Calculated properties

At the r²SCAN level, the (110) surface of CrCo5Al4 [P4/mmm] (8.0 Å film) (remark: doubtful) shows a work function φ of 4.75 eV.
At the N12 level, the (100) facet of Ga2Ni2Sr [I4/mmm] (12.4 Å thick layer) shows a N(E) within ~0.2 eV of EF of 0.614 states/eV per atom.